Calculated properties

Compound, Space group, Method, Result
Sr2(SO4)F2, C2/c, DFT (r2SCAN), enthalpy of formation -3.0 eV atom⁻¹
YBeB2, Pbam, DFT (r2SCAN), calculated band-gap energy 0.0 eV
Gd2Cu7, Cmcm, DFT (PBE), V/N 16 Å3/atom
MnAl2Te4, I-4, DFT (r2SCAN), ρ_calc 4.56 g/cm^3; formation energy ΔEcp relative to the most competing phases -12 meV atom⁻¹; atomisation energy per atom 3.37 eV atom⁻¹
P2NCl7, C2/m, r2SCAN+D4, enthalpy of formation -0.8 eV atom⁻¹
Li3Ni2In3O8, F222, r2SCAN+U, maximum local moment m_max 1.69 Bohr magnetons; spontaneous magnetization 0.00 T; magnetic energy difference ΔE = E_other − EFM (lowest-energy other order) -35 meV per magnetic atom
Ba3MnGe, P4/nmm, DFT (r2SCAN), enthalpy of formation -0.3 eV atom⁻¹
LiBaCl3, R-3c, r2SCAN+rVV10, calculated band-gap energy 5.4 eV